{"formula": "Ca2Ag3InSn4", "sg": "P-4m2, tetragonal", "xc": "r2SCAN", "Im ε_inter at ħω = 3 eV": 17, "Im ε_inter at ħω = 5 eV": 4.3}
{"formula": "Ag2CdGeO4", "sg": "I-4, tetragonal", "xc": "r2SCAN", "Im ε_inter at ħω = 3 eV": 2.0, "Im ε_inter at ħω = 5 eV": 2.8}